Computed values

Crystal, Space group, Functional, Result
Mg1 O6 Pa2, Immm, HSE, average volume per atom 12 Å³/atom
K3CuMg2Si2O8, Pca21, HSE, calculated Eg 3.7 eV
Fe7Ga5Al19, Pm, r²SCAN, magnetic moment 0.0 Bohr magnetons per atom
Ca2 La1 Nd1 O4(211), Imma, r²SCAN, surface energy 1.0 J m⁻²